Relaxed structures from a DFT study of the etch step (*Ge)2(*GeH)Ge(OH) + HBr(g) → (*Ge)(*GeH)GeBr(OH) + *GeH (HBr breaking the Ge-Ge back bond) on Ge(100)-(2×1), with one OH and one H on each dimer, and every OH on the same side of the row

They can include metastable forms, forms that only their symmetry keeps from distorting, and reference structures, such as a clean host or a free molecule. Many lattices were held, and may come from another functional. Learned potentials proposed many of the starting structures, and made any amorphous part.

A slab (56 Ge, 24 H and 4 O atoms), relaxed in r2SCAN+rVV10 with the first 32 atoms held:
84
Lattice="11.3135 0 0 0 11.3135 0 0 0 25" pbc="T T F"
H 3.679 0.85 6.012
H 9.329 0.845 6
H 4.81 1.982 6.005
H 10.466 1.981 6.005
H 0.845 3.673 6
H 6.507 3.678 6.011
H 1.98 4.81 6.005
H 7.639 4.811 6.005
H 3.673 6.502 6
H 9.335 6.507 6.012
H 4.809 7.637 6.005
H 10.467 7.639 6.005
H 0.85 9.335 6.012
H 6.502 9.33 6
H 1.982 10.467 6.005
H 7.637 10.466 6.005
Ge 2.828 0 6.94
Ge 8.485 0 6.94
Ge 0 2.828 6.94
Ge 5.657 2.828 6.94
Ge 2.828 5.657 6.94
Ge 8.485 5.657 6.94
Ge 0 8.485 6.94
Ge 5.657 8.485 6.94
Ge 1.414 1.414 8.354
Ge 7.071 1.414 8.354
Ge 4.243 4.243 8.354
Ge 9.899 4.243 8.354
Ge 1.414 7.071 8.354
Ge 7.071 7.071 8.354
Ge 4.243 9.899 8.354
Ge 9.899 9.899 8.354
Ge 11.293 0.021 9.764
Ge 8.509 2.807 9.763
Ge 2.805 2.851 9.765
Ge 0.02 5.635 9.763
Ge 5.636 5.679 9.764
Ge 2.849 8.465 9.763
Ge 8.462 8.507 9.765
Ge 5.677 11.291 9.764
Ge 4.243 1.415 11.098
Ge 7.076 4.247 11.096
Ge 9.902 7.073 11.098
Ge 1.417 9.902 11.1
Ge 9.9 1.413 11.257
Ge 1.411 4.242 11.259
Ge 4.242 7.072 11.256
Ge 7.069 9.898 11.259
Ge 2.833 0.001 12.476
Ge 5.674 2.819 12.463
Ge 8.492 5.656 12.473
Ge 0.015 8.475 12.47
Ge 8.485 -0.001 12.715
Ge 11.31 2.829 12.72
Ge 2.827 5.66 12.713
Ge 5.653 8.485 12.72
Ge 1.486 1.347 14.03
Ge 7.006 1.485 14.031
Ge 4.323 4.17 13.992
Ge 9.826 4.313 14.031
Ge 7.142 6.999 14.02
Ge 1.349 7.14 14.036
Ge 9.978 9.825 14.006
Ge 4.171 9.972 14.031
Ge 5.148 0.513 15.291
Ge 3.383 2.307 15.255
Ge 7.973 3.34 15.299
Ge 6.194 5.118 15.257
Ge 10.803 6.165 15.294
Ge 9.032 7.953 15.257
Ge 2.32 8.996 15.301
Ge 0.54 10.776 15.268
H 5.514 0.151 16.748
H 8.339 2.975 16.755
H 11.168 5.801 16.75
H 2.689 8.628 16.755
O 0.126 0.028 16.929
O 3.03 2.938 16.91
O 5.782 5.69 16.917
O 8.661 8.569 16.912
H 5.146 5.096 17.337
H 10.797 10.751 17.343
H 2.45 2.341 17.399
H 8.075 7.967 17.389

A slab (1 Br, 56 Ge, 25 H and 4 O atoms), relaxed in r2SCAN+rVV10 with the first 32 atoms held:
86
Lattice="11.3135 0 0 0 11.3135 0 0 0 25" pbc="T T F"
H 3.679 0.85 6.012
H 9.329 0.845 6
H 4.81 1.982 6.005
H 10.466 1.981 6.005
H 0.845 3.673 6
H 6.507 3.678 6.011
H 1.98 4.81 6.005
H 7.639 4.811 6.005
H 3.673 6.502 6
H 9.335 6.507 6.012
H 4.809 7.637 6.005
H 10.467 7.639 6.005
H 0.85 9.335 6.012
H 6.502 9.33 6
H 1.982 10.467 6.005
H 7.637 10.466 6.005
Ge 2.828 0 6.94
Ge 8.485 0 6.94
Ge 0 2.828 6.94
Ge 5.657 2.828 6.94
Ge 2.828 5.657 6.94
Ge 8.485 5.657 6.94
Ge 0 8.485 6.94
Ge 5.657 8.485 6.94
Ge 1.414 1.414 8.354
Ge 7.071 1.414 8.354
Ge 4.243 4.243 8.354
Ge 9.899 4.243 8.354
Ge 1.414 7.071 8.354
Ge 7.071 7.071 8.354
Ge 4.243 9.899 8.354
Ge 9.899 9.899 8.354
Ge 5.666 0.011 9.753
Ge 11.288 0.021 9.762
Ge 8.495 2.806 9.766
Ge 2.814 2.851 9.777
Ge 0.037 5.634 9.773
Ge 5.634 5.672 9.766
Ge 2.85 8.449 9.759
Ge 8.467 8.504 9.759
Ge 4.259 1.443 11.134
Ge 7.054 4.232 11.112
Ge 9.905 7.064 11.099
Ge 1.412 9.885 11.078
Ge 7.073 9.936 11.202
Ge 9.889 1.417 11.252
Ge 1.443 4.248 11.29
Ge 4.248 7.064 11.261
Ge 2.834 11.289 12.436
Ge 8.48 5.645 12.457
Ge 0.014 8.47 12.471
Ge 5.682 2.838 12.559
Ge 5.656 8.552 12.631
Ge 11.288 2.843 12.707
Ge 8.482 11.297 12.703
Ge 2.869 5.66 12.791
Ge 1.43 1.291 13.94
Ge 7.159 7.104 13.881
Ge 9.803 4.327 14.036
Ge 9.958 9.804 14.011
Ge 4.164 9.955 13.997
Ge 7.004 1.417 14.065
Ge 1.331 7.134 14.053
Ge 4.316 4.126 14.166
H 6.19 6.172 14.619
Ge 3.278 2.179 15.225
Ge 0.534 10.761 15.24
Ge 5.108 0.462 15.31
Ge 10.772 6.174 15.312
Ge 8.994 7.953 15.263
Ge 2.32 8.99 15.288
Ge 8.14 3.144 15.383
Ge 6.018 4.272 16.033
H 8.721 2.611 16.709
H 2.702 8.652 16.746
H 5.434 0.042 16.754
H 11.126 5.803 16.768
O 0.219 0.145 16.877
O 2.782 2.669 16.905
O 8.608 8.579 16.901
O 5.527 2.98 17.169
H 2.102 2.075 17.251
H 4.591 3.018 17.444
H 7.997 7.977 17.351
H 10.952 10.894 17.403
Br 6.058 6.172 17.461
